According to DFT-PBEsol, ZrSn3Te8 (space group R3m, rhombohedral) has a lattice constant a of 8.000 angstrom and a c-axis length of 40.26 angstrom. As measured, NaSi2 (tetragonal) has a density of 1.32 g/cm³. According to DFT-PBEsol, NaSi2 (space group P4132, cubic) has a lattice constant a of 6.358 angstrom, a ρ of 2.046 g/cm³, an average distance from each atom to its closest neighbor of 2.610 angstrom and a minimum distance between any two atoms of 2.312 angstrom. According to DFT-PBEsol, WIrO4 (space group Cmmm) has a lattice constant a of 6.539 angstrom, a unit-cell edge length b of 6.687 angstrom, a c-axis length of 3.017 angstrom, a ρ of 11.08 g/cm³, an average distance from each atom to its closest neighbor of 1.970 angstrom and a minimum distance between any two atoms of 1.929 angstrom. According to DFT-r2SCAN, HgZn4Se3Te2(11-20) surface (space group R3m, rhombohedral) (6.2 Å thick film) has a surface energy γ of 0.27 J/m^2. According to DFT-r2SCAN, a Fe dopant on a Pt site (next to 3 S, 1 Se and 2 Te) in Pt3TeS3Se2 (space group Cm, monoclinic) (1/9 substitution) (remark: doubtful: it includes the strain energy of another functional's geometry) has a substitution energy E_sub of 0.74 eV. According to r²SCAN+D3(BJ), TiBr4 (space group C2/c, monoclinic) has a CBM effective mass of 4.25 mₑ. At the DFT (LDA) level, Pb2SeTe(11-20) surface (space group R-3m, rhombohedral) (4.4 Å thick film) shows an average distance from each atom to its closest neighbor of 2.841 angstrom, a film thickness measured between the outermost atomic centers of 2.289 angstrom and a minimum distance between any two atoms of 2.792 angstrom. At the PET-MAD-S 1.6 (machine-learned potential) level, a neutral Au-on-Cu antisite in auricupride (Cu3Au) (supercell size: 32 atoms, chemical potential limit: Cu-rich) shows a ΔEf of 0.28 eV.